| Formula | Symmetry | System | Functional | Remark | Result |
|---|---|---|---|---|---|
| zinc-blende CdTe | F-43m | rhenium dopant on a cadmium site (ReCd), net magnetization 0 μB (q = +1), 1 μB (q = 0), metastable geometry for q = 0 | HISS | a lower electronic state was found; from an extrapolated curve; such barriers missed their lab check, and real ones can be far lower | classical activation energy for electron capture at charge +1, from the CC diagram 0.04 eV |
| fourth intermediate in the aqueous cleavage of the Si-Si bond of SiF3-SiH3 (a cluster model of silicon) by NH2O⁻ | - | 3 further explicit waters, etchant at 1 mol/L, associative path; at this point: adduct | B3LYP-D4/C-PCM | - | distance between the central Si and the leaving Si 2.403 Å |
| surface step Al(CH<sub>3</sub>)<sub>3</sub>(ads) → Al(CH<sub>3</sub>)<sub>2</sub>(ads) + CH<sub>3</sub>(ads) on Al/Ir-terminated IrAl(110) with a preadsorbed CH<sub>2</sub>CHCH<sub>2</sub> coverage of 2.9 nm⁻² | - | supercell area of 1.02 nm² | r²SCAN+rVV10//rev-vdW-DF2 | the same calculation in rev-vdW-DF2 missed its lab check on clean surfaces' barriers; a bond is so stretched that an adsorbate may be little more than its pieces; an adsorbed state may be short-lived; it may split as it lands; no saddle, as the path falls straight to the products | E<sub>a</sub> along the proposed path (from the adsorbed reactant) 0.12 eV |
| F adsorbed on clean GaAs(110), coverage 13.3 nm⁻² | - | 1.35 nm² supercell | rev-vdW-DF2//r²SCAN+rVV10 | a rebuilt layer, which a real surface needn't reach; r2SCAN+rVV10 missed its lab check on level shifts | vacuum level shift relative to the unmodified surface, referenced to the electrostatic potential deep in the slab 1.72 eV |
| cubic diamond (C) | - | zirconium on a lattice site (ZrC), charge -1, spin 1/2, about D2d symmetry, nucleus: C with 4 C at 1.53 to 1.57 Å, 2.96 Å from the atom with the most spin, mean of 8 alike | DD-PBE0 on HSE06 geometries | - | carbon-13 contact hyperfine coupling 6.77 MHz; anisotropic ¹³C HFC A<sub>aniso</sub> (A∥ = A<sub>iso</sub> + 2A_aniso) 0.42 MHz; Voronoi spin population of the atom 0.009 electrons |
| Ge (Fd-3m) doped with 1.56 at.% substitutional Mg (6.8×10²⁰ cm⁻³) | - | periodic neutral impurities, r2SCAN lattice of the undoped host, spin-orbit coupling neglected, conduction band minimum taken at the L point | TASK on r²SCAN geometries | not checked against measurements | doping-induced valence band edge shift (aligned at the host cores) 0.222 eV; Bloch character retained by the valence band edge 85 %; Mg character at the top of the valence band 1.1 %; conduction-band shift ΔE<sub>c</sub> relative to the undoped crystal, aligned at the host cores 0.087 eV; spectral weight retained by the conduction band edge 91 %; percentage contribution of magnesium to the conduction band minimum (CBM) 0.1 % |
| AlSb | F-43m | Cu_i at the 30° Al-core Shockley partial, Burgers vector 1/6⟨112⟩, line along ⟨110⟩, glide plane (111), core structure: glide set, with its core atoms paired along the line, one defect per 17.5 Å of line | r2SCAN | - | nearest-neighbour distance of Cu in the bulk, charge state +1 2.62 Å; Löwdin charge of Cu in the bulk, charge state +1 0.74 e |
| a-InGaZnO (In:Ga:Zn = 1:1:2) | - | O atom (bonded to 3 In and 1 Zn at 1.90 to 2.52 Å), no defects, quench #8 | r²SCAN with semicore states | such values missed their lab check; a learned potential made the glass | C_Q (e²qQ/h) of ¹⁷O -2.09 MHz |
| a-InGaZnO (In:Ga:Zn = 5:1:3) | - | Zn atom (bonded to 4 O at 1.84 to 2.05 Å), no defects, quench #6 | LAK on r²SCAN geometries | such values missed their lab check; a learned potential made the glass | ⁶⁷Zn quadrupolar coupling constant C_Q -26.5 MHz |
| TiN | Fm-3m | phosphorus in an interstitial position (P<sub>i</sub>), lowest-energy site, P kicks out N and occupies its site, P coordinated by 6 Ti and 2 N, host N displaced off-lattice, P referenced to gas-phase P2 | r²SCAN+rVV10 on rescaled r²SCAN geometries | not checked against measurements; the small cell strains the interstitial, raising its energy | E<sub>sol</sub> (no ZPE) 7.38 eV; E<sub>sol</sub> incl. r2SCAN ZPE 7.44 eV |
| zinc-blende GaP | F-43m | oxygen–hydrogen complex (O<sub>P</sub>–H<sub>i</sub>), charge +1, spin 1/2, about Cs symmetry, nucleus: Ga with 1 H at 2.19 Å and 3 P at 2.33 to 2.34 Å, with the most spin | PBEsol on HSE06 geometries | this charge is never the stable one | Voronoi spin population of the atom 0.238 electrons |
| hafnon (HfSiO<sub>4</sub>) | - | aluminum–titanium complex (AlSi–TiHf), charge 0, spin 1/2, about Cs symmetry, nucleus: Si with 4 O at 1.61 to 1.64 Å, 3.88 Å from the atom with the most spin | PBEsol on HSE06 geometries | - | Voronoi spin population of the atom 0.000 electrons |
| reaction Ni(tmeda)Cl2(g) + 1/2 Si2H6(g) → Ni(s) + tmeda(g) + SiCl2(g) + 3/2 H2(g) | - | tmeda: tetramethylethylenediamine | CCSD(T) with measured sublimation enthalpies | - | heat of reaction at 298 K (ΔH) 1.38 eV |
| reaction of Si(NH<sub>2</sub>)(OH)<sub>2</sub>-N(SiH<sub>3</sub>)<sub>2</sub> (Si3N4 cluster model) with two HF in water to break the Si–N bond | - | reactants plus 3 explicit H2O, preformed etchant complex conc. 1 M, associative mechanism | ωB97M-V/C-PCM//B3LYP-D4 | this method missed its lab check | complexation free energy at 25 °C (reactant complex minus separated reactants) -5.0 kJ mol⁻¹; ΔG of TS1 for Si-F bond formation at 25 °C with respect to the separate reactants 15.4 kJ mol⁻¹; free energy of intermediate 1 (adduct) at 25 °C with respect to the separated reactants -21.1 kJ mol⁻¹; free energy of the second transition state (Si–F bond formation and hydrogen transfer) with respect to the isolated reactants at 25 °C 9.6 kJ mol⁻¹; Gibbs energy ΔG of the 2nd intermediate (addition complex) relative to the infinitely separated reactants at 25 °C -5.4 kJ mol⁻¹; Gibbs free energy change at 25 °C from the separated reactants to the third transition state (2 H transfers) -0.5 kJ mol⁻¹ |
| α-Al<sub>2</sub>O<sub>3</sub> | - | tantalum in an interstitial position (Ta<sub>i</sub>), spin magnetic moments of 1 and 2 μB in charge states +2 and +1, respectively | HSE06 | one charge is never the lowest (negative U) | mass-weighted atomic displacement between the relaxed +2 and +1 charge states 0.94 amu^½ Å; ΔR<sub>max</sub> between charge states +2 and +1 0.08 Å |
| Sn on Nb's site in amorphous Ni60Nb40 | - | mean over sites | r2SCAN | not checked against measurements; a learned potential made the glass; only 2 sites gave a value | E<sub>sub</sub> with μ_Sn and μ_Nb set to the bulk elements -0.14 eV |
| CH<sub>3</sub>CH(CH<sub>3</sub>)OH(ads) on CO-precovered Ru(0001) with a CO areal density of 9.8 × 10^14 cm⁻² | - | supercell area of 1.02 nm² | r²SCAN+rVV10//rev-vdW-DF2 | the same calculation in rev-vdW-DF2 missed its lab check on clean surfaces | ΔE<sub>ads</sub> (negative for stable adsorption) -1.25 eV; ΔΔE_ads vs. clean surface (positive = weaker binding) -0.14 eV |
| clean Ir(111) | - | ordered monolayer of the thiol C6H6S (R-SH → RS* + ½ H2, R = phenyl), 5.24 molecules/nm², 2 per cell | rev-vdW-DF2 | this kind of calculation missed its lab check; such tilts were far too large | average inclination of the tails to the substrate normal 19 deg |
| monoclinic ZrO<sub>2</sub> | - | carbon dopant on an oxygen site (CO), O site, CN = 3 (Zr), d<sub>avg</sub> = 2.09 Å, M = 1 μB (q = +5), 0 μB (q = +4), metastable at q = +4 | HISS + one-dimensional multiphonon theory with HSE06 coupling | it has rearranged away from the named sites; one charge is never the lowest (negative U); other routes probably dominate; such values missed their lab check badly, and real capture can be far faster | electron-capture cross section of the +5 charge state at 300 K, direct multiphonon process 7.8e-16 cm² |
| Al<sub>0.25</sub>Ga<sub>0.75</sub>N capped with Si<sub>3</sub>N<sub>4</sub> on its polar surfaces | - | Ga atom (bonded to 3 N at 1.99 to 2.03 Å and 1 Si at 2.53 Å; 0.0 Å from the defect's centre; 0.5 Å into the Al0.25Ga0.75N from the interface at the metal face (0001) of Al0.25Ga0.75N) at a Ga dangling bond (backed by three N) (charge -1; 0.5 Å into the Al0.25Ga0.75N from the interface at the metal face (0001) of Al0.25Ga0.75N) in a stack | HSE06 | one small model of the interface; the defect has rebonded away from its first site | q_Ga (IAO, ground state) 0.56 e |
| WCl<sub>5</sub>/hydroxylated β-Ga<sub>2</sub>O<sub>3</sub>(010) with terminal and bridging OH coverages of 5.8 and 5.8 nm⁻² respectively | - | undissociated, 0.73 molecules/nm² | RPBE-D3//r²SCAN+rVV10 | not checked against measurements; a bond of the surface opens | binding energy to the surface (negative if bound) -2.08 eV |
| amorphous indium-gallium oxide (2:1 In:Ga) | - | O atom (bonded to 3 In and 1 Ga at 1.90 to 2.26 Å), no defects, quench #6 | r²SCAN with semicore states | such values missed their lab check; a learned potential made the glass | C_Q (e²qQ/h) of ¹⁷O 1.96 MHz |
| Zn_6 cluster adsorbed on Ag(111) | - | minimum-energy configuration found, non-reacted with the surface | r²SCAN+rVV10 | this method missed its lab check | energy per atom to break the cluster up completely into isolated adatoms on the surface 0.32 eV; detachment energy of one atom to an isolated adatom 0.57 eV; energy per atom above the bulk-metal reference 0.29 eV; mean adsorption energy per atom relative to free atoms (positive = exothermic) 1.40 eV; fragmentation energy into adsorbed clusters of 4 and 2 atoms 0.95 eV; fragmentation energy into adsorbed clusters of 3 and 3 atoms 0.71 eV |
| alpha-quartz GeO<sub>2</sub> | P3<sub>1</sub>21 | nickel dopant on a germanium site (NiGe) | HSE06 | less sure for a partly filled d or f shell; the host's gap may be too narrow; this method missed its lab check | transition level ε(-/2-) measured from the VBM 4.84 eV; transition level ε(-/2-) measured down from the CBM 0.75 eV |